When the decomposition of surface-bound BHCl to surface-bound BH and chlorine adatom on W(110) is calculated with r²SCAN+rVV10//rev-vdW-DF2 (remark: not checked against measurements), the reaction energy E_rxn, non-interacting separate adsorbates is -0.89 eV.
When a free-standing (011) film of 5 cation layers cut from non-polar orthorhombic (Pbcn) Hf0.5Zr0.5O2 (indexed on a 4.9 × 5.7 × 5.2 Å cell, Hf and Zr in alternate planes, bare) is calculated with HSE06 on r²SCAN+rVV10 geometries (remark: not checked against measurements; it may have no barrier to the lower form; only metastable; the k-mesh can miss a band edge), the ionization potential (IP) at the face with the higher vacuum level is 7.45 eV, the ionization energy (IE) on the side with the lower vacuum energy is 7.15 eV, the electron affinity χ on the side with the higher vacuum level is 2.00 eV, the electron affinity of the surface with the lower vacuum level is 1.70 eV and the theoretical energy gap (counting any surface states) is 5.45 eV.
When the etch step (*O)3Si(NH2) + HCl(g) → (*O)3SiCl + NH3(g) (HCl replacing NH2) on SiO₂(101) surface in the α-cristobalite phase with a silanol number of 4.9 OH/nm² (single silanols) (1.63 nm² cell) is calculated with r²SCAN+rVV10, the position of the slab's highest filled level prior to reaction, with the vacuum level set to zero is -7.45 eV, the slab conduction band minimum (CBM) including surface states, relative to vacuum, before reaction is -1.41 eV, the E_HOMO − E_vac of the slab (after the step, any gaseous product desorbed) is -8.23 eV and the lowest unoccupied eigenvalue of the reacted slab, referenced to the vacuum level, with no gas-phase products present is -1.58 eV.
We ran hybrid DFT (HSE06) on N on As's site next to a vacancy of Ga in zinc-blende GaAs in F-43m (charge -1, spin 1, about Cs symmetry, nucleus: As with 4 Ga at 2.45 to 2.47 Å, 4.06 Å from the atom with the most spin, mean of 2 alike) (remark: the isotropic part lacks core polarization; in a test radical the isotropic part was over 25% off the all-electron value) and found that its ⁷⁵As isotropic hyperfine coupling constant a_iso is 8.26 MHz and its axial component T of the As-75 hyperfine tensor (A∥ = a_iso + 2T) is 7.65 MHz.
We ran HSE06 on r²SCAN geometries on an O atom (bonded to 2 Ga and 1 Zn; 3.17 Å from the defect) at an O vacancy holding one H (charge +1; as H on metal; the missing O was bonded to 2 Ga and 1 Zn; nearest metals Ga at 1.9 Å, Zn at 1.9 Å, Ga at 2.4 Å, Ga at 3.7 Å and Zn at 3.9 Å) in In-Ga-Zn oxide (amorphous, 1:3:2 metal atomic ratio) (remark: such values missed their lab check; a learned potential made the glass) and found that its ¹⁷O NMR quadrupolar coupling parameter C_Q is 4.97 MHz.
When the reaction GaCH3(g) → GaCH3* (adsorption of a growth species) on 2×1 reconstruction of the clean Ge(001) surface (2.56 nm² cell) is calculated with rev-vdW-DF2//r²SCAN+rVV10 (remark: not checked against measurements), the ΔE_ads (negative when energetically favorable) is -1.79 eV.
We ran rev-vdW-DF2 on Ta(HBr)(NH)Br3 adsorbed on N-terminated ε-TaN(10-11) and found that its q_ads (Bader) is -1.02 e, its work function shift on adsorption at 1 adsorbate per 1.12 nm² is -0.64 eV and its maximum harmonic vibrational wavenumber of the adsorbate is 3254 cm⁻¹.
We ran ωB97M-V/C-PCM//B3LYP-D4 on the oxidative attack of HO₂⁻ on the Si–Si bond of the Si(SiH₃)₂(OH)–SiH₃ cluster model of Si in water (1 further explicit water, etchant at 1 mol/L, multistep oxidation) (remark: this method missed its lab check; with so few waters the separated reactants lie too high, so the etchant seems too reactive) and found that its free energy of the pre-reaction complex with respect to the isolated reactants at 25 °C is -25.2 kJ/mol, its Gibbs free energy of the first transition state (Si-O bond formation) relative to the separated reactants at 25 °C is -3.7 kJ/mol, its Gibbs energy of the addition intermediate at 25 °C measured from the isolated reactants is -24.1 kJ/mol and its G(product complex) − G(separated reactants) at 25 °C is -550.8 kJ/mol.
We ran DFT (r2SCAN) on a Ga atom (bonded to 5 O; 3.94 Å from the defect) at an O vacancy (charge 0; the missing O was bonded to 2 In and 2 Ga; nearest metals Ga at 1.5 Å, Ga at 1.7 Å, In at 2.3 Å, In at 2.4 Å and Ga at 3.4 Å) in In-Ga-Zn oxide (amorphous, 4:1:1 metal atomic ratio) (remark: such values missed their lab check; a learned potential made the glass; the structure isn't a minimum in HSE06) and found that its ⁷¹Ga C_Q is 17.2 MHz and its EFG tensor asymmetry is 0.44.
We ran r²SCAN+rVV10 on the etch step *IrF4 + *F → IrF5(g) (the Ir is an adatom, and takes F from the terrace) on Ir(111) whose terrace holds 3.9 F atoms per nm² (1.02 nm² cell) and found that its zero-point correction to the activation barrier is -0.03 eV.
When an O atom (bonded to 2 In, 1 Ga and 1 Zn; 3.33 Å from the defect) at interstitial H (charge -1; as a hydroxyl; nearest metals Ga at 2.6 Å, Zn at 2.6 Å, Zn at 2.8 Å, In at 2.9 Å and In at 3.1 Å) in amorphous InGaZnO4 is calculated with DFT (r2SCAN) (remark: such values missed their lab check; a learned potential made the glass; metals trap two of the electrons, and in HSE06 such forms are almost never as stable as charge +1), the ¹⁷O NMR quadrupolar coupling parameter C_Q is 3.21 MHz and the EFG tensor asymmetry is 0.87.
When the aqueous species Ru(C₂H₃N₃)(OH)(H₂O)₄²⁺ (octahedral, doublet, ligand bound by 1 ring N, protonated at ring N; ligand, in any protonation state: 1,2,4-triazole) is calculated with ωB97M-V/SMD//B3LYP-D4 with 12 explicit outer waters, the total outer-water charge (IAO) is 0.52 e.